Simulation summary

mBEEF gives monoclinic intermetallic Ta2Ti5 [C2/m] a V/N of 17.0 Å3/atom.
r2SCAN meta-GGA predicts that hexagonal intermetallic RhCo6Al [P-6m2] has a density of 8.759 g/cc, an average nearest-neighbor distance of 2.498 Å, a lattice parameter a of 5.071 Å, a lattice constant c of 4.115 Å and an Al-site bond length averaged over the 12 nearest neighbours of 2.537 Å.
HSE06 hybrid DFT predicts that triclinic ordered Mg0.25Hg0.25Zn0.5Te0.25Se0.75 [P1] has an energy relative to the Cm ordering with 67% unlike pairs of -5.170 meV per atom.
r²SCAN+D3(BJ) predicts that orthorhombic C6H2Br2N2O [P212121] (P = 2 GPa) has a calculated band gap of 1.89 eV.
DFT (PBEsol) gives AlGeTaO6 [P42nm] a ΘD (elastic) of 663.8 K.
r²SCAN+rVV10 gives monoclinic W3Se3S2Te [Cm] a hole conductivity effective mass (directional harmonic mean) of 0.851 m_0 and a median optical transition energy of 4.342 eV.
TASK gives HfGeN2O [Cc] (-0.5% biaxial strain in the (001) plane) a calculated minimum vertical band gap of 5.153 eV.
DFT (PBEsol) gives rhombohedral ordered Ga0.2Al0.8P0.8Sb0.2 [R3m] a heat of formation of -0.39 eV/atom.
r²SCAN+D3(BJ) predicts that monoclinic C2As2F12N2Te4 [P21/c] (remark: doubtful) has an electron effective mass m* of 2.73 m_0.
DFT-LDA predicts that trigonal cadmium mercury zinc selenide CdHgZnSe3 [P3m1] has a V/N of 25.5 Å3/atom.
r2SCAN meta-GGA gives tetragonal lead germanide Pb3Ge7 [I-4m2] a density of 6.706 g/cc, an average nearest-neighbor distance of 2.597 Å, a lattice parameter a of 3.967 Å, a lattice constant c of 35.56 Å and a Pb-site bond length averaged over the 4 nearest neighbours of 3.116 Å.
mBJ predicts that rhombohedral lanthanum thallium selenide LaTlSe2 [R-3m] (remark: doubtful) has an electron effective mass m* of 3.97 m_0.
DFT (PBEsol) gives orthorhombic intermetallic Ta2Nb2Ni5 [Immm] a heat of formation of -0.13 eV/atom.
r2SCAN meta-GGA predicts that monoclinic chromium bismuth telluride CrBi4Te7 [C2/m] ((010) in-plane biaxial strain of +0.8%) has a net magnetization of 0.33 μB/atom.
PBEsol+DMFT gives orthorhombic intermetallic Fe2PtPd3Ir2 [Pmmm] (keeping the Fe2PtPd3Ni2 lattice) a long-time d-shell moment in the paramagnet (maximum over sites) of 2.507 μB and a max. instantaneous d moment of 2.766 μB.
r2SCAN meta-GGA predicts that SrHg2InBi [C2/m] (-1% biaxial strain in the (010) plane) (remark: doubtful) has a near-Fermi-level density of states (DOS, window half-width ≈ 0.2 eV) of 0.183 states/eV per atom.
mBJ gives trigonal YGeTaO6 [P312] (under biaxial strain of -3% in the (0001) plane, other dimensions fixed) a calculated band gap of 5.41 eV.
DFT (PBEsol) predicts that monoclinic NbMoW4CN5 [Pm] has a V/N of 10.2 Å3/atom.
DFT (PBEsol) gives SrFeN2 [Cmce] a V/N of 13.6 Å3/atom.
rigid-ion Morse (force field) predicts that tetragonal ordered CaZr0.5Ti0.5O3 [P4/mmm] (remark: without LO-TO splitting) has a highest-frequency Γ mode without LO–TO splitting of 1045 1/cm.
PET-OMAD-S (machine-learned potential) predicts that tetragonal Pb4SnSe3Te2 [I4mm] (remark: without LO-TO splitting) has a highest-frequency Γ mode without LO–TO splitting of 138 1/cm.
MS2 predicts that hexagonal ruthenium germanide RuGe [P63/mmc] (starting model isostructural with NiAs) (remark: doubtful) has an average vF of 2.092 10⁵ m/s.
DFT (PBEsol) predicts that monoclinic YLuH2O2S2 [Pm] has a V/N of 14.6 Å3/atom.
DD-r²SCANH gives SrCu2O2 [I41/amd] (+2% biaxial strain in the (100) plane) a calculated minimum vertical band gap of 3.454 eV. In the lab, unstrained SrCu2O2 (tetragonal, I41/amd) shows a band gap of 3.3 eV (direct).
PBEsol+SOC gives hexagonal cesium titanium iodide CsTiI3 [P63/mmc] a near-Fermi-level density of states (DOS, window half-width ≈ 0.2 eV) of 0.740 states/eV per atom, a largest local magnetic moment (spin contribution) of 1.047 μB and a largest orbital moment magnitude on any atom of 0.009 μB.
DFT-LDA predicts that monoclinic C16H8Br8GaS4Se8 [C2/c] (+1% [001] uniaxial strain) has a near-Fermi-level density of states (DOS, window half-width ≈ 0.4 eV) of 0.071 states/eV per atom.
HSE06 hybrid DFT predicts that BeAg2GeTe3S [P1] has a density of 5.638 g/cc, an average nearest-neighbor distance of 2.376 Å, a lattice parameter a of 6.060 Å, a b lattice parameter of 6.224 Å, a lattice constant c of 6.967 Å and a Ge-site bond length averaged over the 4 nearest neighbours of 2.521 Å.
DFT (PBEsol) predicts that Mn2Pt5Co [P3m1] (+3% biaxial strain in the (0001) plane) has a strain perpendicular to the (0001) plane of -3.033 %.
DFT (PBEsol) gives In3Al2P3Sb2 [Imm2] (on the lattice of In3Al2As3Sb2) a median optical transition energy of 3.384 eV.
r2SCAN meta-GGA gives rhombohedral strontium nickel platinum oxide Sr3NiPtO6 [R-3c] (remark: doubtful: it includes the strain energy of another functional's geometry) a heat of formation of -2.17 eV/atom.
rev-vdW-DF2 gives rhombohedral GST124 (GeSb2Te4) [R3m] (+1.2% [11-20] uniaxial strain) a mean strain normal to the load axis of -0.352 %.
HSE06 hybrid DFT gives cubic ordered K0.75Na0.25NbO3 [Im-3m] a heat of formation of -2.63 eV/atom.